AgCNS [R3m] / r2SCAN meta-GGA / lowest optical phonon at the zone centre (negative if imaginary): 51.41 cm⁻¹ / mean electronic relative permittivity: 3.359 / long-wavelength refractive index (mean over directions): 1.833 / birefringence (extraordinary less ordinary index): 0.274
CuAu-ordered copper gallium telluride / HSE06 hybrid DFT / lowest optical phonon at the zone centre (negative if imaginary): 57.27 cm⁻¹
PtSeTe [C2/m], +0.75% shear strain between [010] and [001] / rVV10 / lowest optical phonon at the zone centre (negative if imaginary): 70.08 cm⁻¹
CaCu2SiAs [I4mm] / HSE06 hybrid DFT / lowest optical phonon at the zone centre (negative if imaginary): 84.85 cm⁻¹
In₃GaSb₄ [R3m] / r2SCAN meta-GGA (remark: metallic, and in good metals electrons carry most of the heat; the lattice part leaves out scattering by electrons, so may be too high) / lowest optical phonon at the zone centre (negative if imaginary): 30.05 cm⁻¹ / mean lattice thermal conductivity at 300 K: 11.15 W/(m K) / lattice thermal conductivity across the c axis at 300 K: 11.74 W/(m K) / mean lattice thermal conductivity at 300 K with a single isotope of each element: 11.23 W/(m K)
Sr₂MoWO₆ [P1̄] / DFT (PBEsol) / lowest optical phonon at the zone centre (negative if imaginary): 13.73 cm⁻¹
La3FeBi [R3m] / MACE-MPA-0 (machine-learned potential) / lowest optical phonon at the zone centre (negative if imaginary): 38.48 cm⁻¹
Ga2Al4P3Bi3 [P-4m2] / PET-MAD-S 1.6+D3(BJ) (machine-learned potential) / lowest optical phonon at the zone centre (negative if imaginary): 37.73 cm⁻¹ / mean lattice thermal conductivity at 300 K: 14.20 W/(m K) / lattice thermal conductivity across the c axis at 300 K: 16.30 W/(m K) / lattice thermal conductivity along the c axis at 300 K: 9.984 W/(m K) / mean lattice thermal conductivity at 300 K with a single isotope of each element: 14.25 W/(m K)